Si₂Te (310) surface in I4̄2m, No. 121; r2SCAN+rVV10; surface formation energy: 0.67 J/m²
Mn₂FeZnN (100) surface in P4/mmm, No. 123; DFT (r2SCAN); surface formation energy: 1.42 J/m²
Ce₂NiRu (010) surface in P2₁/c, No. 14, spin polarisation off; DFT (r2SCAN); surface formation energy: 0.99 J/m²
Nb₃Ga (130) surface in P4₂/n, No. 86; DFT (r2SCAN); surface formation energy: 2.20 J/m²